DFT results

(111) surface of diamond strained by +3% and fully terminated with equal numbers of chlorine, fluorine and hydrogen atoms by hybrid DFT (HSE06) => ionization potential (IP) 6.83 eV, E_vac − E_CBM 1.70 eV